Simulation summary

| formula | symmetry | system | theory | remark | result | observed |
|---|---|---|---|---|---|---|
| Au1 Li6 Sn1 | R-3m, No. 166 | - | r²SCAN | - | field gradient Vzz (Sn) 2.77 ×10²¹ V/m²; field gradient's asymmetry (Sn) 0.00 | - |
| As1 Cs1 H2 Zn2 | Cmcm, No. 63 | - | r²SCAN | - | electron density of states mass 2.0 m_e; effective density of conduction states at 300 K 6.9e+19 per cm³; distance to the next conduction band 0.58 eV; hole mass 1.3 m_e; hole density of states mass 2.3 m_e; effective density of valence states at 300 K 8.5e+19 per cm³ | - |
| Co2 In1 Ti1 | P4/mmm, No. 123 | - | r²SCAN | - | bulk modulus 138 GPa | - |
| Au4 Ca3 Si2 | C2/m, No. 12 | - | r²SCAN | - | permittivity at 633 nm (ε1) -6.3; permittivity at 633 nm (ε2) 14 | - |
| Ag1 Ba1 Ce1 S3 | Cmcm, No. 63 | - | r²SCAN+rVV10 | - | electron density of states mass 1.0 m_e; effective density of conduction states at 300 K 2.6e+19 per cm³; distance to the next conduction band of its spin 0.16 eV; hole density of states mass 32 m_e; effective density of valence states at 300 K 4.6e+21 per cm³; distance to the next valence band of its spin 0.00 eV | - |
| Al5 Co1 Fe4 | P4/mmm, No. 123 | - | r²SCAN | - | bulk modulus 144 GPa | - |
| Ca2 S4 Sc1 Y1 | P2/m, No. 10 | - | r²SCAN | - | daylight through a 10 nm film 85 %; width of hyperbolic range 0.00 eV; mean interband ε2 from 800 to 2500 nm 3.1 | - |
| La2Ga2Al5 | P4/mmm | - | r²SCAN | - | field gradient Vzz (Ga) 0.01 ×10²¹ V/m² | - |
| Cl1 Pr1 S1 | P21/c, No. 14 | - | r²SCAN+rVV10 | - | electron mass (at 8° from c) 0.77 m_e; electron mass (at 8° from the normal to the bc plane) 1.1 m_e; electron mass (along b) 2.2 m_e | - |
| Au1 La4 Pt1 | P21/m, No. 11 | - | r²SCAN | metallic, and in good metals electrons carry most of the heat | bulk over shear modulus 2.36; longitudinal sound speed 2.72 km/s; transverse sound speed 1.42 km/s; mean sound speed 1.58 km/s; Debye temperature 149 K; minimum lattice thermal conductivity 0.31 W/(m K) | - |
| K1 O6 Sr1 W1 Y1 | F-43m, No. 216 | - | r²SCAN | - | field gradient Vzz (K) 0.00 ×10²¹ V/m²; field gradient Vzz (Sr) 0.00 ×10²¹ V/m²; field gradient Vzz (Y) 0.00 ×10²¹ V/m²; field gradient Vzz (W) 0.00 ×10²¹ V/m²; field gradient Vzz (O) -1.55 ×10²¹ V/m²; field gradient's asymmetry (O) 0.81 | - |
| Bi3 O7 P1 | C2/m, No. 12 | - | r²SCAN | - | nearest neighbours (P–O) 1.53 Å; nearest neighbours (Bi–O) 2.21 Å | - |
| Br3 In1 Li1 Na1 | P21/m, No. 11 | - | r²SCAN+rVV10 shifted to the HSE06 gap | - | refractive index at long wavelengths 1.92; electronic permittivity 3.69; refractive index at 589 nm 2.00; birefringence at long wavelengths 0.046; birefringence at 589 nm 0.059; Abbe number 17 | - |
| C15H10Cl3NO2 | P-1 | - | HSE06 | - | calculated least direct gap 3.51 eV; calculated band gap with spin-orbit coupling 3.43 eV | - |
| H8 Rh2 Sr1 | Cmmm, No. 65 | - | r²SCAN | - | formation energy -0.3 eV/atom | - |
| P1 Sb6 Ti10 | P-31m, No. 162 | - | r²SCAN | - | volume 18 Å³/atom | - |
| Nd3 Pt4 | R-3, No. 148 | - | r²SCAN | - | states at the Fermi level per eV per atom of its element (Nd 5d) 0.56; states at the Fermi level per eV per atom of its element (Pt 5d) 0.11 | - |
| F6 Li1 Pd1 Rb2 | I4/mmm, No. 139 | - | r²SCAN shifted to the HSE06 gap | - | onset of direct absorption at 1 per μm 2.86 eV; calculated onset above band gap 0.05 eV; onset of direct absorption at 10 per μm 5.35 eV; direct absorption at 589 nm 0.00 per μm; efficiency of an ideal solar cell 0.5 μm thick by direct absorption 4.4 % | - |
| D022 TaNi3 | I4/mmm, No. 139 | - | r²SCAN | - | unscreened plasma energy of free electrons 4.33 eV; least unscreened plasma energy over polarisations 4.03 eV; lowest plasmon 10.19 eV; interband onset 0.48 eV; sunlight absorbed by an opaque piece 45 %; daylight through a 10 nm film 13 % | - |
| Hf5 Sn4 | P63/mcm, No. 193 | 119Sn Mössbauer spectrum | r²SCAN | - | mean isomer shift against CaSnO3 or SnO2 1.69 mm/s | - |
| Ag3IBr2 | Imm2 | - | r²SCAN+rVV10 | - | nearest neighbours (Ag–Br) 2.69 Å; nearest neighbours (Ag–I) 2.79 Å | - |
| Cl1 La1 O7 Pb6 | C2/m, No. 12 | - | HSE06 | - | calculated band gap 3.0 eV | - |
| SrBeHf2N4 | Cmcm | - | HSE06 | - | calculated band gap 1.6 eV | - |
| Cu1 Hg1 K1 S2 | P2/c, No. 13 | - | r²SCAN+rVV10 shifted to the HSE06 gap | - | calculated onset above band gap 0.51 eV; onset of direct absorption at 10 per μm 3.31 eV; direct absorption at 589 nm 0.00 per μm; efficiency of an ideal solar cell 0.5 μm thick by direct absorption 3.8 % | - |
| Mg5AgGa4 | P4/mmm | - | r²SCAN | - | shear modulus 11.6 GPa; Young's modulus 32.6 GPa; Poisson ratio 0.40; density 4.56 g/cm³; hydrostatic bulk modulus 56.6 GPa; universal anisotropy index 20 | - |
| Br4 Pd1 Rb1 Tl1 | Pmmm, No. 47 | - | r²SCAN+rVV10 | - | electrons per atom (filled shells, Rb 4p) 6.0; band centre from the valence band top (filled shells, Rb 4p) -9.64 eV; electrons per atom (filled shells, Tl 6s) 2.0; band centre from the valence band top (filled shells, Tl 6s) -3.43 eV; electrons per atom (filled shells, Tl 6p) 0.8; electrons per atom (filled shells, Pd 4d) 8.9 | - |
| Cl8 Cs1 Rb1 V2 | R-3, No. 148 | - | r²SCAN+U+rVV10 | - | electrons per atom (filled shells, Cl 3p) 5.5; band centre from the valence band top (filled shells, Cl 3p) -2.76 eV | - |
| F22 O2 Sn1 Zr6 | P63mc, No. 186 | - | r²SCAN | - | mean electron effective mass 29.00 m_e | - |
| orthorhombic perovskite cadmium metastannate | - | - | r²SCAN | - | bulk over shear modulus 2.25; longitudinal sound speed 6.22 km/s; transverse sound speed 3.29 km/s; mean sound speed 3.67 km/s; Debye temperature 476 K; minimum lattice thermal conductivity 1.3 W/(m K) | longitudinal speed of sound 6.33 km/s (perovskite structure, polycrystal), transverse speed of sound 3.38 km/s (perovskite structure, polycrystal) |
| K3Np2PuS6 | C2/m | - | r²SCAN+rVV10 | - | mean electron effective mass 4.00 m_e | - |
| As4 Cd1 In2 Si1 | I-42m, No. 121 | - | r²SCAN with spin–orbit coupling | - | r2SCAN gap with the coupling 0.60 eV | - |
| Fe3 Ni4 | I4/mmm, No. 139 | - | r²SCAN | - | formation energy 0.0 eV/atom | - |